Crystal  Space group  Functional  Remark  Formation energy [eV per atom]
Pt₂Ni₂GeSi₃  Pm  GGA-PBE  doubtful: it includes the strain energy of another functional's geometry  -0.5
Au₃Ag₂In₂Sn₃  Pm  r²SCAN  -  0.0
AgCuN  P6̄m2  revPBE+D3(BJ)+SOC  -  0.7
KInClBr  P4mm  MACE-MPA-0 (machine-learned potential)  -  -1.4
ThCr2Si2-type BaNi₂As₂  -  GGA-PBE  -  -0.7
TaWC₂  P4/mmm  MACE-MPA-0 (machine-learned potential)  -  -0.2
Sr₃HfRuO₇  I4mm  MACE-MPA-0 (machine-learned potential)  -  -2.7
Ge₃Si₃N₈  R3  PBE+D3  -  -0.5
MoCrC2Se2  P2/m  SevenNet-0 (machine-learned potential)  -  0.6
In2Ga2AlAs5  R3m  PET-MAD-S 1.6 (machine-learned potential)  -  -0.4
KBiNb₂O₆  Fm3̄m  GGA-PBE  -  -2.1
CdSnSb2  R3m  GGA-PBE  -  0.0
TaRuCoNi  F-43m  r²SCAN  doubtful: it includes the strain energy of another functional's geometry  0.0
Li₂HfMoO₆  R3  GGA-PBE  doubtful: it includes the strain energy of another functional's geometry  -2.4
lanthanum orthoniobate  P4̄m2  WC  doubtful: it includes the strain energy of another functional's geometry  -3.0
potassium scandium tetrafluoride  I4̄m2  LDA  -  -3.7